Simulation summary

With r2SCAN, we obtain for As8B2C8Hg (P-3m1) a calculated bandgap energy of 0.40 eV.
With GW (G0W0 from r²SCAN), we obtain for Bi2CaHfO6 (R3) a calculated bandgap energy of 4.53 eV.
Calculations on W3N (P6322) (on the lattice of Ti3N) with PBEsol yield a calculated bandgap energy of 0.00 eV.
Calculations on N6Zn (P21/c) (+2% biaxial strain in (001), no Poisson relaxation) with r²SCAN+D3(BJ) yield a calculated bandgap energy of 3.91 eV.
With mBJ, we obtain for IrPSe (P213) a calculated bandgap energy of 2.00 eV.
Calculations on Fe2GeSn (Immm) with HSE06 (remark: doubtful: it relaxed to a cell whose proportions differ from the given one's by over 8%) yield a calculated bandgap energy of 0.00 eV.
Calculations on CoIr5 (P4/mmm) with HISS yield a calculated bandgap energy of 0.00 eV.
Calculations on Cs2PdSe2 (Immm) with r2SCAN yield a calculated bandgap energy of 1.08 eV.